Calculated properties

crystal & space group & theory & result \\
\hline
monoclinic Ca2 O6 Ru1 Sc1 & P2$_{1}$/c & r²SCAN & electric field gradient (EFG) V$_{zz}$ at calcium nuclei -2.23 ×10²¹ V/m²; Ca quadrupolar asymmetry parameter η$_{Q}$ 0.09; magnitude of the Ca quadrupole coupling constant 2.20 MHz; maximum calcium nuclear quadrupole resonance (NQR) frequency 0.470 MHz; electric field gradient (EFG) V$_{zz}$ at scandium nuclei -0.63 ×10²¹ V/m²; Sc quadrupolar asymmetry parameter η$_{Q}$ 0.33 \\
monoclinic Li3 Mg2 Mo1 O6 & C2/m & r²SCAN+U & electric field gradient (EFG) V$_{zz}$ at magnesium nuclei -0.41 ×10²¹ V/m²; Mg quadrupolar asymmetry parameter η$_{Q}$ 0.95; magnitude of the Mg quadrupole coupling constant 1.99 MHz; maximum magnesium nuclear quadrupole resonance (NQR) frequency 0.530 MHz; electric field gradient (EFG) V$_{zz}$ at molybdenum nuclei 6.09 ×10²¹ V/m²; Mo quadrupolar asymmetry parameter η$_{Q}$ 0.24 \\
tetragonal Au4 Pd1 Pt4 & I4/mmm & r²SCAN & electric field gradient (EFG) V$_{zz}$ at palladium nuclei -1.72 ×10²¹ V/m²; Pd quadrupolar asymmetry parameter η$_{Q}$ 0.00; magnitude of the Pd quadrupole coupling constant 27.5 MHz; maximum palladium nuclear quadrupole resonance (NQR) frequency 8.26 MHz \\
triclinic Ba1 O20 Ti11 & P$\bar{1}$ & r²SCAN+U & electric field gradient (EFG) V$_{zz}$ at barium nuclei -6.19 ×10²¹ V/m²; Ba quadrupolar asymmetry parameter η$_{Q}$ 0.73; magnitude of the Ba quadrupole coupling constant 35.3 MHz; maximum barium nuclear quadrupole resonance (NQR) frequency 19.2 MHz \\